With HISS, we obtain for a neutral S-on-Mo antisite (site 1 of 3) in Mo3VS5Se3 in P3m1 (36-atom simulation cell) a total magnetization of the cell of 3.408 μ_B and a maximum local spin moment of 1.214 μ_B.

With r2SCAN meta-GGA, we obtain for a neutral missing O atom in Ta2VO6 in P-31m (27-atom simulation cell) a total magnetization of the cell of 9 μ_B and a maximum local spin moment of 2.625 μ_B.

With r2SCAN meta-GGA, we obtain for a neutral Nb-on-Ba antisite in Ba2LaNbO6 in R-3 (30-atom cell) a total magnetization of the cell of 1 μ_B and a maximum local spin moment of 0.604 μ_B.

Calculations on Al-site Zn in CuAlCl4 in I-4 (sublattice concentration 1/5) with r2SCAN meta-GGA yield a total magnetization of the cell of 1 μ_B and a maximum local spin moment of 0.189 μ_B.

Calculations on a neutral missing Sb atom (site 2 of 4) in InAl4AsSb4 in R3m (70-atom simulation cell) with optB88-vdW (remark: doubtful) yield a total magnetization of the cell of 0.001 μ_B and a maximum local spin moment of 0.000 μ_B.

With DFT (PBEsol), we obtain for Tl-site Mg in GdTlSe2 in R-3m (sublattice concentration 1/7) (remark: doubtful) a total magnetization of the cell of 48.25 μ_B and a maximum local spin moment of 6.883 μ_B.

With SCAN, we obtain for a neutral missing Mg atom (site 4 of 4) in Mg7ZnO8 in P4/mmm (32-atom simulation cell) a total magnetization of the cell of 2.002 μ_B and a maximum local spin moment of 0.185 μ_B.

Calculations on Sn-site Sb in ZrSnS2Se2 in P-3m1 (sublattice concentration 1/4) with rVV10 (remark: doubtful) yield a total magnetization of the cell of 0.480 μ_B and a maximum local spin moment of 0.058 μ_B.

With r2SCAN meta-GGA, we obtain for Co substituting for Pt (site 2 of 5) in NbPt12Zn3 in P4/mmm (1 in 24) (remark: doubtful) a total magnetization of the cell of 3.165 μ_B.

With vdW-DF-C09, we obtain for N substituting for O (2-fold site) in BaVO3Cl in Pnma (1 in 24) a total magnetization of the cell of 1 μ_B and a maximum local spin moment of 0.554 μ_B.

With DFT (PBEsol), we obtain for As substituting for Mg in akimotoite (MgSiO3) in R-3 (1 in 8) a total magnetization of the cell of 1 μ_B and a maximum local spin moment of 0.314 μ_B.

With r2SCAN meta-GGA, we obtain for a neutral Ag-on-V antisite in AgCu2VSe4 in P-42m (32-atom cell) (remark: doubtful: the moment doesn't fit the electron count, so bands are partly filled on this k-mesh) a total magnetization of the cell of 3.223 μ_B and a maximum local spin moment of 0.298 μ_B.

Calculations on a neutral missing O atom (site 4 of 6) in Ta2NbVO10 in Amm2 (28-atom simulation cell) with TASK yield a total magnetization of the cell of 1.994 μ_B and a maximum local spin moment of 1.031 μ_B.

Calculations on H substituting for O (site 1 of 3) in LaB3O6 in C2/c (1 in 36) with r²SCAN+D4 yield a total magnetization of the cell of 1 μ_B and a maximum local spin moment of 0.146 μ_B.

Calculations on Sb substituting for S (site 4 of 5) in Cd2Zn5S5Se2 in R3m (1 in 15) with DFT (PBEsol) (remark: doubtful: the moment doesn't fit the electron count, so bands are partly filled on this k-mesh) yield a total magnetization of the cell of 0.750 μ_B and a maximum local spin moment of 0.172 μ_B.

With DFT (PBEsol), we obtain for S-site As (site 1 of 7) in Mg2Zn6S7Se in Pm (sublattice concentration 1/14) (remark: doubtful) a total magnetization of the cell of 0.333 μ_B and a maximum local spin moment of 0.106 μ_B.

With r2SCAN meta-GGA, we obtain for Be-site Bi in zinc-blende BeSe in F-43m (sublattice concentration 1/27) (remark: doubtful) a total magnetization of the cell of 0.250 μ_B and a maximum local spin moment of 0.060 μ_B.

With r²SCAN+D3(BJ)-ATM, we obtain for Ca-site Na in orthorhombic CaSnO3 (sublattice concentration 1/8) a total magnetization of the cell of 0.997 μ_B and a maximum local spin moment of 0.180 μ_B.

Calculations on As-site Sn in Zn3AsCl3 in Pm (sublattice concentration 1/4) with r2SCAN meta-GGA yield a total magnetization of the cell of 0.926 μ_B and a maximum local spin moment of 0.140 μ_B.

With r²SCAN+D3(BJ)-ATM, we obtain for a neutral interstitial Li atom in LaY3O6 in R3 (30-atom simulation cell) a total magnetization of the cell of 1 μ_B and a maximum local spin moment of 0.090 μ_B.

With MS-B86bl, we obtain for Si-site Nb in modified spinel Zn2SiO4 (sublattice concentration 1/4) a total magnetization of the cell of 0.953 μ_B and a maximum local spin moment of 0.663 μ_B.

With PBEsol+D3(BJ), we obtain for a neutral missing In atom (next to 3 As and 1 P) in In2Ga2PAs3 in Pm (32-atom simulation cell) (remark: doubtful) a total magnetization of the cell of 0.000 μ_B and a maximum local spin moment of 0.001 μ_B.

Calculations on P-site Si in In7P3As4 in R3 (sublattice concentration 1/6) with r2SCAN meta-GGA (remark: doubtful) yield a total magnetization of the cell of 0.248 μ_B and a maximum local spin moment of 0.039 μ_B.

With r2SCAN meta-GGA, we obtain for O-site Cl in LaVO4 in I41/a (dopant: Cl, 3.12%) a total magnetization of the cell of 1 μ_B and a maximum local spin moment of 0.743 μ_B.